{"formula": "monoclinic gallium oxide", "case": "(1 0 0) face, 6.0-Å-thick slab", "xc": "PBE+D3", "IP [eV]": 7.04}
{"formula": "cadmium bromide", "case": "2D sheet", "xc": "WC", "IP [eV]": 7.23}
{"formula": "ordered Mg₀.₅Zn₀.₅O", "sg": "#26", "case": "(0 1 0) face, 22.4-Å-thick slab", "xc": "optB88-vdW", "IP [eV]": 5.06}
{"formula": "CuPt-ordered In₀.₅Ga₀.₅Sb", "case": "(112̄0) face, 9.1-Å-thick slab", "xc": "WC", "IP [eV]": 4.62}
{"formula": "antimony trisulfide", "sg": "#166", "case": "2D sheet, thickness of 2 layers", "xc": "r2SCAN+D4", "IP [eV]": 5.66}
{"formula": "InGaSeTe", "sg": "#156", "case": "2D sheet, number of layers: 1", "xc": "HSE06@PBE", "remark": "doubtful", "IP [eV]": 6.25}
{"formula": "HfS3", "sg": "P21/m", "case": "sheet, 2 layers", "xc": "LDA", "IP [eV]": 6.04}
{"formula": "monoclinic indium monoselenide", "sg": "#12", "case": "2D sheet, thickness of 2 layers", "xc": "HSE06@PBE", "IP [eV]": 5.84}
{"formula": "ordered Sn₀.₅Si₀.₅O₂", "sg": "#14", "case": "(0 1 0) face, 6.8-Å-thick slab", "xc": "PBEsol+D3", "IP [eV]": 7.72}
{"formula": "1T-SnSe2", "sg": "P-3m1", "case": "sheet, 1 layer", "xc": "HSEsol", "IP [eV]": 6.54}
{"formula": "BiSbTe3", "sg": "P2/m", "case": "sheet, 2 layers", "xc": "PBE+D3(BJ)", "IP [eV]": 4.81}
{"formula": "ordered Si₀.₅Ge₀.₅", "sg": "#156", "case": "(112̄0) face, hydrogen-terminated film, 5.9 Å thick", "xc": "HSE06", "IP [eV]": 5.16}
{"formula": "La₂SSe₂", "sg": "#187", "case": "(112̄0) face, 4.6-Å-thick slab", "xc": "PBE", "IP [eV]": 4.62}
{"formula": "antimony oxysulfide", "sg": "#129", "case": "2D sheet, number of layers: 1", "xc": "LDA", "IP [eV]": 4.73}
{"formula": "Bi₃SbS₃Te₃", "case": "2D sheet", "xc": "RPBE", "remark": "doubtful", "IP [eV]": 5.62}
{"formula": "cubic gallium arsenide", "case": "(1 1 0) face, 8.0-Å-thick slab", "xc": "r2SCAN", "IP [eV]": 5.25, "lab value": "ionisation energy 5.4 eV (single crystal, (110) face, cleaved surface, photoelectric yield spectra)"}
{"formula": "HfO2", "sg": "Pca21", "case": "(100) surface, 10.5 Å film", "xc": "PBEsol", "IP [eV]": 3.93}
{"formula": "PbSnS₂", "sg": "#26", "case": "(1 1 0) face, 11.9-Å-thick slab", "xc": "PBE", "IP [eV]": 4.41}
{"formula": "MgZnSe2", "sg": "R3m", "case": "(11-20) surface, 10.2 Å film", "xc": "WC", "IP [eV]": 5.91}
{"formula": "LuScO2Br2", "sg": "P4mm", "case": "sheet, 1 layer", "xc": "optB88-vdW", "remark": "doubtful", "IP [eV]": 7.73}
{"formula": "scheelite-type PbWO4", "sg": "I41/a", "case": "(001) surface, 8.9 Å film", "xc": "WC", "IP [eV]": 6.90}
{"formula": "lithium vanadium oxyfluoride", "sg": "#12", "case": "(1 1 0) face, 7.9-Å-thick slab", "xc": "HSE06", "IP [eV]": 3.81}
{"formula": "AgLiS", "sg": "#63", "case": "(1 0 0) face, 4.5-Å-thick slab", "xc": "LDA", "IP [eV]": 5.72}
{"formula": "Cu₂ReBr₆", "sg": "#148", "case": "2D sheet, number of layers: 1", "xc": "rev-vdW-DF2", "IP [eV]": 5.76}